Computed values

formula; case; method; remark; energy of the heaped or upright form less the flat-lying form [eV]
a 3-atom Sn cluster on TiN(111), with a full layer of F in the places of the next N; unreacted with the surface; r2SCAN+rVV10; "this method missed its lab check; an idealized termination"; 0.08